Calculated properties

compound	space group	theory	result
RuY4Sb	C2/c	r²SCAN	mean atomic volume 27.9 Å^3/atom
MgAg6Zn	P4/mmm	r²SCAN	incompressibility 96 GPa
Ga3InRh4La2	P-4m2	r²SCAN	5s orbital population per In atom (occupied states) 1.1; centre of gravity of the occupied In 5s states with respect to the Fermi energy -6.09 eV; 5p orbital population per In atom (occupied states) 1.8; centre of gravity of the occupied In 5p states with respect to the Fermi energy -3.24 eV; 4s orbital population per Ga atom (occupied states) 1.1; centre of gravity of the occupied Ga 4s states with respect to the Fermi energy -6.81 eV
Cu2PtMg	P4/mmm	r²SCAN	shortest Cu–Cu distance 2.67 angstrom; nearest-neighbour Mg–Pt distance 2.67 angstrom